Calculated properties

WCl6 on NH-covered TiN(111) (θ = 1 ML NH, next-layer N sites), coverage 1.08 × 10¹⁴ cm⁻², molecular state / r²SCAN+rVV10 (remark: an idealized termination) / shortest H-bond distance r(H···Cl), surface N-H donor: 2.42 Å / largest change in W-Cl bond length on adsorption: 0.129 Å
N2 adsorbed on dried amorphous SiO2, with strained, exposed Si and 1.4 free OH per nm², coverage 0.69 per nm², intact / r²SCAN+rVV10 (remark: one small patch, and a learned potential made the glass; the surface is metastable, as it has a lower form) / shortest H-bond distance r(H···N), surface O-H donor: 2.29 Å / largest change in N-N bond length on adsorption: 0.000 Å
fluorinated α-Al2O3(0001) (15.3 bridging F/nm²) with adsorbed H2O2, coverage 0.73 × 10¹⁴ cm⁻², molecular state / r²SCAN+rVV10 / d_min(H···F) for O-H···F hydrogen bonds donated by the adsorbate: 2.17 Å / largest change in O-H bond length on adsorption: 0.003 Å / largest change in O-O bond length on adsorption: -0.001 Å